Computed values

Compound & Space group & Case & Theory & Result \\
\hline
HgCd2Te3 & Cc & interstitial N & the study of a defect (r2SCAN+rVV10, against HSE06's band edges) & defect's formation energy in mid-gap, under the growth that favours it 4.44 eV \\
2H-SiC & - & Sn substitutional on Si (Sn$_{\mathrm{Si}}$) & the study of a defect (r2SCAN, against HSE06's band edges) & defect's formation energy in mid-gap, under the growth that favours it 2.48 eV \\
Ba2GeAs2 & P21/c & interstitial H & the study of a defect (r2SCAN, against HSE06's band edges) & defect's formation energy in mid-gap, under the growth that favours it 1.32 eV \\
In$_2$Te$_5$(I) & - & Te self-interstitial (Te$_{\mathrm{i}}$) & the study of a defect (r2SCAN+rVV10, against HSE06's band edges) & defect's formation energy in mid-gap, under the growth that favours it 1.18 eV; interstitial's formation energy in mid-gap, from its element 1.18 eV \\
Ag$_2$SiSe$_3$ & No. 36 & B substitutional on Si (B$_{\mathrm{Si}}$) & the study of a defect (r2SCAN+rVV10, against HSE06's band edges) & defect's formation energy in mid-gap, under the growth that favours it -0.03 eV \\
samarium magnesium palladium oxide Sm$_2$MgPdO$_6$ & No. 14 & N substitutional on O (N$_{\mathrm{O}}$) & the study of a defect (r2SCAN, against HSE06's band edges) & defect's formation energy in mid-gap, under the growth that favours it 4.66 eV \\
Cu2CdGeSe2S2 & C2 & Cr on Ge's site & the study of a defect (r2SCAN, against HSE06's band edges) & defect's formation energy in mid-gap, under the growth that favours it 1.11 eV \\
C6H4B2N2SeCl6 & C2/c & As on Se's site & the study of a defect (r2SCAN+rVV10, against HSE06's band edges) & defect's formation energy in mid-gap, under the growth that favours it 1.78 eV \\
strontium indium phosphide Sr$_3$In$_2$P$_4$ & No. 58 & interstitial H atom (H$_{\mathrm{i}}$) & the study of a defect (r2SCAN+rVV10, against HSE06's band edges) & defect's formation energy in mid-gap, under the growth that favours it 1.03 eV \\
α-Ga$_4$GeO$_8$ & - & vanadium substitutional on Ge & the study of a defect (r2SCAN, against HSE06's band edges) & defect's formation energy in mid-gap, under the growth that favours it 0.06 eV \\
TiGeTe$_6$ & No. 12 & interstitial Pd atom (Pd$_{\mathrm{i}}$) & the study of a defect (r2SCAN+rVV10, against HSE06's band edges) & defect's formation energy in mid-gap, under the growth that favours it 0.59 eV; interstitial's formation energy in mid-gap, from its element -0.38 eV \\
Al$_4$GeO$_8$ & No. 12 & Al self-interstitial (Al$_{\mathrm{i}}$) & the study of a defect (r2SCAN, against HSE06's band edges) & defect's formation energy in mid-gap, under the growth that favours it 4.38 eV; interstitial's formation energy in mid-gap, from its element 0.27 eV \\
AgBSe$_2$ & No. 122 & As substitutional on Se (As$_{\mathrm{Se}}$) & the study of a defect (r2SCAN, against HSE06's band edges) & defect's formation energy in mid-gap, under the growth that favours it 0.98 eV \\
Ba$_3$In$_2$(PO$_4$)$_4$ & No. 14 & O-site vacancy (V$_{\mathrm{O}}$) & the study of a defect (r2SCAN, against HSE06's band edges) & defect's formation energy in mid-gap, under the growth that favours it 1.40 eV \\
In2SbAs & P-4m2 & Co on In's site & the study of a defect (r2SCAN+rVV10, against HSE06's band edges) & defect's formation energy in mid-gap, under the growth that favours it 1.47 eV \\
indium gallium antimonide InGa$_7$Sb$_8$ & No. 216 & interstitial Cl atom (Cl$_{\mathrm{i}}$) & the study of a defect (r2SCAN+rVV10, against HSE06's band edges) & defect's formation energy in mid-gap, under the growth that favours it 2.54 eV; interstitial's formation energy in mid-gap, from its element 0.72 eV \\
N-Nb$_2$O$_5$ & - & interstitial Na atom (Na$_{\mathrm{i}}$) & the study of a defect (r2SCAN, against HSE06's band edges) & defect's formation energy in mid-gap, under the growth that favours it -1.49 eV; mid-gap cost of interstitial Na from its element -3.86 eV \\
Mg$_2$Ge$_2$As$_3$P & No. 5 & interstitial S atom (S$_{\mathrm{i}}$) & the study of a defect (r2SCAN, against HSE06's band edges) & defect's formation energy in mid-gap, under the growth that favours it 2.81 eV; interstitial's formation energy in mid-gap, from its element 0.71 eV \\
ZnAlPSe & R3m & Ni on Al's site & the study of a defect (r2SCAN, against HSE06's band edges) & defect's formation energy in mid-gap, under the growth that favours it 1.80 eV \\
magnesium beryllium tin arsenide MgBeSn$_2$As$_4$ & No. 82 & interstitial H atom (H$_{\mathrm{i}}$) & the study of a defect (r2SCAN+rVV10, against HSE06's band edges) & defect's formation energy in mid-gap, under the growth that favours it 1.67 eV \\
lutetium aluminum oxide LuAlO$_3$ & No. 62 & interstitial Sc atom (Sc$_{\mathrm{i}}$) & the study of a defect (r2SCAN, against HSE06's band edges) & defect's formation energy in mid-gap, under the growth that favours it 7.31 eV; interstitial's formation energy in mid-gap, from its element 5.91 eV \\
Cd$_4$Se$_3$S & No. 31 & Au substitutional on Cd (Au$_{\mathrm{Cd}}$) & the study of a defect (r2SCAN+rVV10, against HSE06's band edges, with one trapped carrier's self-interaction removed) & defect's formation energy in mid-gap, under the growth that favours it 1.11 eV \\
indium aluminum phosphide In$_2$AlP$_3$ & No. 119 & Mn substitutional on In (Mn$_{\mathrm{In}}$) & the study of a defect (r2SCAN, against HSE06's band edges) & defect's formation energy in mid-gap, under the growth that favours it 0.50 eV; defect's formation energy in mid-gap on its cheapest site, under the growth that favours it 0.50 eV \\
Cu2CdSnSe3S & Cm & interstitial Ni & the study of a defect (r2SCAN, against HSE06's band edges) & defect's formation energy in mid-gap, under the growth that favours it 1.40 eV; interstitial's formation energy in mid-gap, from its element 1.21 eV \\